[BEEF-vdW] LaTi2FeO6 [R3], neutral Fe-on-La antisite, 40-atom cell, from the pure elements (remark: doubtful: it includes the strain energy of another functional's geometry): formation energy = 5.20 eV